Simulation summary

K2Pb3Cl8 (space group C2/m) was studied in r2SCAN+rVV10, where its average volume of potassium atoms by Bader partitioning equals 21.8 Å³, its average volume of lead atoms by Bader partitioning equals 24.3 Å³ and its average volume of chlorine atoms by Bader partitioning equals 35.9 Å³. Within r2SCAN, La2Zn12Al5 (space group R-3m) is found to have a R at λ = 450 nm of 69 %, a R at λ = 550 nm of 71 %, a R at λ = 633 nm of 70 % and a R at λ = 650 nm of 69 %. Within r2SCAN, RbMnAtO6 (space group P312) is found to have an average volume of rubidium atoms by Bader partitioning of 27.2 Å³, an average volume of manganese atoms by Bader partitioning of 6.7 Å³, an average volume of astatine atoms by Bader partitioning of 12.0 Å³ and an average volume of oxygen atoms by Bader partitioning of 15.8 Å³. Within r2SCAN, ScNi3Ga2 (space group P6/mmm) is found to have an absorptive part of the interband relative permittivity at 3 eV of 15 and an absorptive part of the interband relative permittivity at 5 eV of 5.9. Rb2HgNp3S8 (space group R3m) was studied in HSE06, where its theoretical lowest direct bandgap equals 2.30 eV. Within r2SCAN, PrPt3B (space group P4mm) is found to have a g(EF) of 0.12 per eV per atom. Within r2SCAN+U+rVV10, KSnVCl6 (space group P312) is found to have a vanadium 3d band centre (filled states only, valence band top at zero) of -2.53 eV, a 3p orbital population per Cl atom (occupied states) of 5.5 and a chlorine 3p band centre (filled states only, valence band top at zero) of -3.16 eV. Within r2SCAN shifted to the HSE06 gap, monoclinic AlNbO4 is found to have a photon energy at which the direct absorption coefficient reaches 1 μm⁻¹ of 5.37 eV, a theoretical absorption onset relative to the band gap of 0.25 eV, a photon energy at which the direct absorption coefficient reaches 10 μm⁻¹ of 5.68 eV, a direct absorption coefficient at 589 nm of 0.00 per μm and a maximum theoretical PV efficiency for a 0.5-micrometer-thick absorber (direct absorption only) of 0.0 %. CsK2LiI4 (space group Cmcm) was studied in r2SCAN+rVV10, where its Li–I nearest-neighbor distance equals 2.72 angstrom, its K–I nearest-neighbor distance equals 3.41 angstrom and its Cs–I nearest-neighbor distance equals 3.88 angstrom. Within r2SCAN, Ni3Cu2Ga8 (space group Cmmm) is found to have a g(EF) of 0.35 per eV per atom. Ca6Cu3N5 (space group P4_2mc) was studied in r2SCAN + SOC, where its SOC-induced valence-band spin splitting equals 0.00 meV and its energy separation of the spin-split conduction bands equals 0.00 meV. Within r2SCAN, Sc3AgC (space group Pm-3m) is found to have a net spin moment of 0.3 μB/atom.